Mo3S4Te4W (space group Cm, #8), neutral W_Te (site 1 of 4), 24-atom supercell, elemental reference states | r²SCAN+rVV10 | formation energy E_f 4.64 eV
HfN2OZr (space group I4mm, #107), neutral V_O, 25-atom supercell, elemental reference states | r²SCAN+D3(BJ) | formation energy E_f 6.65 eV
Pb3S5Zn2 (space group C2/m, #12), neutral Pb_Zn, 30-atom supercell, elemental reference states | PET-OMAD-S (machine-learned potential) | formation energy E_f 0.06 eV
ordered SrGa0.5Al3.5 (space group P-4m2, #115), neutral Al_Ga, 40-atom supercell, elemental reference states | BEEF-vdW | formation energy E_f 0.17 eV
Pb6SSe6Sn (space group Cm, #8), neutral V_Pb (site 4 of 6), 42-atom supercell, elemental reference states | DFT (r2SCAN) | formation energy E_f 1.88 eV
Ti4NiAgAl6 (space group Imm2), neutral Al vacancy (site 2 of 6), 24-atom cell, from the pure elements | hybrid DFT (HSE06) (remark: doubtful: it includes the strain energy of another functional's geometry) | formation energy E_f 1.63 eV
N5NbTi3Zr (space group R3m, #160), neutral Nb_Zr, 40-atom supercell, elemental reference states | DFT-PBEsol (remark: doubtful: the cell isn't fully relaxed) | formation energy E_f 1.18 eV
BaSrZn2SiSn (space group P3m1), neutral Zn-on-Sn antisite, 24-atom cell, from the pure elements | DFT-PBEsol | formation energy E_f 1.29 eV
Sb2TaTi5 (space group P-4m2, #115), neutral Ti_Ta, 32-atom supercell, elemental reference states | hybrid DFT (HSE06) (remark: doubtful: it includes the strain energy of another functional's geometry) | formation energy E_f -0.29 eV
La2Ru3RhGe4 (space group P-4m2), neutral La interstitial, 30-atom cell, from the pure elements | BEEF-vdW (remark: doubtful: it includes the strain energy of another functional's geometry) | formation energy E_f 5.78 eV
AsBr6Cs2Na (space group Fm-3m, #225), neutral V_Cs, 30-atom supercell, elemental reference states | PET-OMat-S (machine-learned potential) | formation energy E_f 4.19 eV
Sn2Si4C3Ge3 (space group P1), neutral Si-on-Sn antisite (next to 1 C), 24-atom cell, from the pure elements | hybrid DFT (HSE06) (remark: doubtful: it includes the strain energy of another functional's geometry) | formation energy E_f -0.95 eV
CoGa3Ge2La3 (space group P31m, #157), neutral Ga_La, 27-atom supercell, elemental reference states | DFT (r2SCAN) | formation energy E_f 2.68 eV
ordered Sn0.75Ge0.25O2 (space group Cm, #8), neutral V_Sn (site 2 of 3), 36-atom supercell, elemental reference states | DFT (r2SCAN) | formation energy E_f 11.89 eV
C2VZr3 (space group P6_3/mmc, #194), neutral Vac_C, 36-atom supercell, elemental reference states | DFT-PBEsol (remark: not the ground state; doubtful: the cells may differ in a second way, such as a distortion that only some of them made, so their differences needn't come from the stated change) | formation energy E_f 1.38 eV
MgNiPdSc (space group F-43m, #216), neutral Pd_Ni, 32-atom supercell, elemental reference states | GAM | formation energy E_f -0.89 eV
As4BGa7Sb4 (space group P1, #1), neutral As_Sb (site 2 of 4), 32-atom supercell, elemental reference states | DFT-PBEsol | formation energy E_f -0.33 eV
Fe3Ge2Mn3 (space group P-6m2, #187), neutral B_i, 24-atom supercell, elemental reference states | DFT (LDA) (remark: doubtful: it includes the strain energy of another functional's geometry) | formation energy E_f -1.02 eV
CrSi2-type Ge2Nb, neutral Nb_Ge, 27-atom supercell, Ge-rich conditions | PET-OMAD-S (machine-learned potential) | formation energy E_f 2.62 eV
ordered Zr0.5Ti0.5N (space group I4_1/amd, #141), neutral Zr_Ti, 32-atom supercell, elemental reference states | MS-B86bl (remark: doubtful: it includes the strain energy of another functional's geometry) | formation energy E_f -0.05 eV
Au3Ca2Zn6 (space group P31m, #157), neutral V_Zn (7-fold site), 33-atom supercell, elemental reference states | PET-OMAD-S (machine-learned potential) | formation energy E_f 1.08 eV
MgRh2Si (space group Cmcm, #63), neutral V_Mg, 24-atom supercell, elemental reference states | r²SCAN+SOC | formation energy E_f 2.73 eV
InNi5Te (space group P4/mmm, #123), neutral Ni_Te, 28-atom supercell, elemental reference states | DFT-PBEsol | formation energy E_f 2.05 eV
S2SeTeZn4 (space group P-4m2, #115), neutral V_Se, 32-atom supercell, elemental reference states | PET-MAD-S 1.6 (machine-learned potential) | formation energy E_f 4.07 eV